Simulation summary

Formula & Space group & Method & Result \\
\hline
AgBi2TeS3 & R-3m & r²SCAN+rVV10 & plasma frequency 1.55 eV; rms Fermi velocity 2.61 ×10⁵ m/s; resistivity times mean free path 59.5 ×10⁻¹⁶ Ω m²; lowest plasma frequency 1.53 eV; highest plasma frequency 1.56 eV; resistivity times mean free path along best axis 55.2 ×10⁻¹⁶ Ω m² \\
TiRh4Pt4 & Cm & r2SCAN & plasma frequency 3.79 eV; rms Fermi velocity 2.83 ×10⁵ m/s; resistivity times mean free path 10.8 ×10⁻¹⁶ Ω m²; lowest plasma frequency 3.56 eV; highest plasma frequency 4.14 eV; resistivity times mean free path along best axis 9.30 ×10⁻¹⁶ Ω m² \\
Nb2MoSb & Ama2 & r2SCAN & plasma frequency 4.05 eV; rms Fermi velocity 4.73 ×10⁵ m/s; resistivity times mean free path 14.7 ×10⁻¹⁶ Ω m²; lowest plasma frequency 3.86 eV; highest plasma frequency 4.16 eV; resistivity times mean free path along best axis 14.0 ×10⁻¹⁶ Ω m² \\
Ca8Mg2Ga & C2/m & r2SCAN & plasma frequency 2.45 eV; rms Fermi velocity 2.94 ×10⁵ m/s; resistivity times mean free path 26.8 ×10⁻¹⁶ Ω m²; lowest plasma frequency 2.21 eV; highest plasma frequency 2.75 eV; resistivity times mean free path along best axis 21.4 ×10⁻¹⁶ Ω m² \\
NiRhGe & Pnma & r2SCAN & plasma frequency 2.70 eV; rms Fermi velocity 2.22 ×10⁵ m/s; resistivity times mean free path 16.1 ×10⁻¹⁶ Ω m²; lowest plasma frequency 2.30 eV; highest plasma frequency 3.12 eV; resistivity times mean free path along best axis 12.7 ×10⁻¹⁶ Ω m² \\
Sr2Au4Zn3Sn & P-4m2 & r2SCAN & plasma frequency 4.49 eV; rms Fermi velocity 6.84 ×10⁵ m/s; resistivity times mean free path 17.8 ×10⁻¹⁶ Ω m²; lowest plasma frequency 3.32 eV; highest plasma frequency 4.97 eV; resistivity times mean free path along best axis 14.3 ×10⁻¹⁶ Ω m² \\
Pd2InGa & P4/mmm & r2SCAN & plasma frequency 7.24 eV; rms Fermi velocity 9.78 ×10⁵ m/s; resistivity times mean free path 9.51 ×10⁻¹⁶ Ω m²; lowest plasma frequency 6.70 eV; highest plasma frequency 7.50 eV; resistivity times mean free path along best axis 8.75 ×10⁻¹⁶ Ω m² \\
SrHg & Pm-3m & r2SCAN & plasma frequency 5.51 eV; rms Fermi velocity 7.61 ×10⁵ m/s; resistivity times mean free path 13.5 ×10⁻¹⁶ Ω m² \\